Calculated properties

crystal; symmetry; theory; result
BaTiO3; P21/m; r²SCAN; "mean Bader charge (Ba) 1.63 e; mean Bader charge (Ti) 2.22 e; mean Bader charge (O) -1.28 e"
HfCrSb4; Cm; r²SCAN; "mean Bader charge (Hf) 1.43 e; mean Bader charge (Cr) 0.68 e; mean Bader charge (Sb) -0.53 e"
NbV6Mo12; P-1; r²SCAN; "mean Bader charge (Nb) 0.41 e; mean Bader charge (V) 0.63 e; mean Bader charge (Mo) -0.35 e"
Ag₃Pt₂La₂; C2/m, monoclinic; r²SCAN; "mean Bader charge (La) 1.55 e; mean Bader charge (Pt) -1.19 e; mean Bader charge (Ag) -0.24 e"